- D03 GaFe3, Hg-on-Ga substitution (HgGa), 25% Hg-doped: LDA (VWN) net spin moment of the cell 24.11 μB, largest spin moment on one atom 2.455 μB
- rubidium gallium fluoride RbGaF3 (space group P1), neutral Cu in an interstitial position (Cu_i), 30-site supercell: PBEsol+D3 net spin moment of the cell 1 μB, largest spin moment on one atom 0.173 μB
- silver aluminum sulfide AgAlS2 (space group P3m1), Co-on-Ag substitution (CoAg), 25% Co-doped: DFT (LDA) net spin moment of the cell 2 μB, largest spin moment on one atom 1.572 μB
- potassium lithium arsenide KLi2As (space group R-3m), S-on-As substitution (SAs), 1-in-16 replacement: DFT (r2SCAN) (remark: doubtful) net spin moment of the cell 0.000 μB, largest spin moment on one atom 0.000 μB